conversion of surface-bound N(CH$_{3}$)$_{2}$ and NH$_{3}$ into surface-bound HN(CH$_{3}$)$_{2}$ and NH$_{2}$ on W(110) by r²SCAN+rVV10//rev-vdW-DF2 (remark: the same calculation in rev-vdW-DF2 missed its lab check) -> activation barrier with respect to the separately adsorbed reactants 0.83 eV
Ti2 cluster adsorbed on Si(111) with 1 ML H (H to top Si atom ratio of 1:1), lowest form found, including any reaction with the surface by HSE06+D3(BJ)//r²SCAN+rVV10 (remark: the same calculation in r2SCAN+rVV10 missed its lab check; it reacts with the surface, and a lower structure may well be missing) -> cohesive energy per atom of the adsorbed cluster, including its bonding to the surface, vs. free atoms (positive = bound) 3.44 eV
Ru segregated at the Σ5 (210)[001] symmetric tilt grain boundary in fcc Ir, one solute atom per 0.83 nm² by PBEsol (remark: only its sign in r2SCAN was checked against measurements; the fracture surfaces are metastable) -> change in Griffith work of interfacial separation per solute atom (Rice-Wang, negative if embrittling), solute at the energetically preferred site on either fracture surface -0.02 eV
near-interfacial N-centered dangling bond (back-bond atoms: 2 Si) in a nitrided-SiO$_{2}$-on-Si(110) structure, 0.2 Å into the Si from interface 2 by HISS (remark: one site in one model; shallow levels aren't counted; the defect moves or rebonds away from this site) -> energetically favored charge state with E$_{F}$ at the VBM of silicon 1 e, stable charge state at the Si CBM 0.00 e
gaseous HfCp2H, name: bis(cyclopentadienyl)hydridohafnium by ωB97M-V//ωB97X-D3(BJ) (remark: not checked against measurements; a ground state's spin is unsure; more diffuse functions might bind the anion more) -> EA_ad 0.10 eV, anion VDE 0.14 eV
the reactant complex of the gas-phase abstraction Ru(EtCp)(dmpd) + H → Ru(cyclo[C(CH2CH2)CHCHCHCH])(dmpd) + H2, doublet; dmpd: 2,4-dimethylpentadienyl by PW6B95-D3(BJ)//ωB97X-D3(BJ) (remark: not checked against measurements) -> relative enthalpy at 298 K (vs. separated reactants) -74.6 kJ mol⁻¹
an adlayer of atomic C on Mo(111), 1.2 nm² cell by r²SCAN+rVV10//rev-vdW-DF2 (remark: the surface itself rearranges) -> mean formation energy per adsorbate at 5.8 per nm², against CH$_{4}$(g) and H$_{2}$(g) 1.07 eV, mean formation energy per adsorbate at 7.5 per nm², against CH$_{4}$(g) and H$_{2}$(g) 1.06 eV, mean formation energy per adsorbate at 8.3 per nm², against CH$_{4}$(g) and H$_{2}$(g) 1.12 eV
D022 Al3Ti(112) with 8.2 O atoms per nm², deposited at random and annealed, mean of 2 samples, 110 Å² surface cell by r²SCAN + Boltzmann transport (remark: this method missed its lab check on pure metals) -> non-specularity 1 − p of electron scattering (0 if specular) 0.945, Δρ·d per surface, thick-film limit, averaged over current directions 23.86 μΩ cm nm, resistivity increase due to surface scattering times film thickness, per surface, for thick films carrying current along [11-1] 29.40 μΩ cm nm, resistivity increase due to surface scattering times film thickness, per surface, for thick films carrying current along [1-10] 18.33 μΩ cm nm
freestanding polar orthorhombic (Pmn2_1) HfO$_{2}$ (010) slab with 2 cation layers, indexed on a 3.4 × 5.1 × 3.8 Å cell, bare by HSE06 on r²SCAN+rVV10 geometries (remark: not checked against measurements; the k-mesh can miss a band edge) -> ionisation energy I (mean of top and bottom faces) 9.01 eV, χ (mean of both faces) 2.71 eV, calculated electronic band gap (counting any surface states) 6.30 eV
amorphous InGaZnO$_{4}$ generated with a cooling rate of 3 K/ps, Ga atom (bonded to 4 O at 1.84 to 1.90 Å), defect-free, quenched sample 5 by HSE06 on r²SCAN geometries (remark: such values missed their lab check; a learned potential made the glass) -> gallium-71 quadrupolar coupling C_Q 18.4 MHz
CNH(a) → CN(a) + H(a) step on the C49-TiSi$_{2}$(021) slab terminated by Si (bulk cell with a < c < b) by harmonic transition-state theory on optB88-vdW//rev-vdW-DF2 (remark: the same calculation in rev-vdW-DF2 missed its lab check on barriers) -> lg(k$_{fwd}$/s⁻¹) at 200 °C 4.8, lg(k$_{fwd}$/s⁻¹) at 300 °C 6.4, lg(k$_{fwd}$/s⁻¹) at 400 °C 7.5, log10 of the reverse rate constant in s⁻¹ at 300 °C, per site at unit coverages 5.0
HfF⁻ + F dissociation channel of electron attachment to an isolated HfF$_{2}$ molecule by r²SCAN-D4//ωB97X-D3(BJ) (remark: not checked against measurements; the spin-orbit correction may lower a closed shell slightly too much) -> E$_{th}$ (thermochemical, 0 K) 6.56 eV